Q: What does r2SCAN+rVV10 give for the reaction P-O + HCl → P-Cl + H-O of one molecule with one P-O bond in borophosphosilicate glass with three B and two P to 14 Si (modelled as Si28B6P4O75) (at one 1.56 Å bond picked for a low transition state, with the attacked P bonded to 4 O, and the leaving O to 1 P and 1 Si at an angle of 134° to the bond, with the molecule beside it, before it reacts) (remark: the glass is a bond-switching model)?
A: The P–O distance (attacked atom to leaving atom) is 1.55 Å, the P···Cl separation of the attacked centre and the guest molecule's Cl is 3.45 Å, the separation of the migrating hydrogen from the molecule-derived chlorine is 1.34 Å and the d(O_leaving–H_transferred) is 3.30 Å.